Computed values

Formula; Case; Theory; Remark; Standard-state Gibbs free energy change (25 °C) [kJ/mol]
the aqueous conversion of [MoO(HO2)(O2)2(H2O)]⁻ (roughly pentagonal bipyramidal, singlet, ligand bound by 5 O, protonated at O) to [MoO(HO2)(O2)2]⁻ (pentagonal pyramidal, singlet, ligand bound by 5 O, protonated at O); "balanced by liquid water; ligand, in any protonation state: peroxide"; PBE0-D3(BJ)/SMD//B3LYP-D4 with no outer waters; not checked against measurements; -13.2
the aqueous conversion of [CeO(H2O)6]²⁺ (pentagonal bipyramidal, singlet) to [CeO(H2O)5]²⁺ (octahedral, singlet); balanced by liquid water; PBE0-D3(BJ)/SMD//B3LYP-D4 with no outer waters; not checked against measurements; 5.0